Simulation summary

LAK predicts that La on Ta's site in a stack of amorphous Ta2O5 between TiN(001) electrodes with 5.2 more O per nm² (2.9 Å from the electrode's outer plane at interface 1, at a site bonded to 1 N + 6 O, 8.6×10¹³ per cm²) (remark: one site in one model; includes a wider rearrangement of the stack; not checked against measurements) has a formation energy at the electrode's Fermi level (against double hcp La and bcc Ta) of -1.57 eV.